Task: estimate the HSE06 hybrid DFT result for the rubidium thallium manganese chloride Rb₃Tl₃MnCl₈ (#166).
Answer: computed band gap 4.8 eV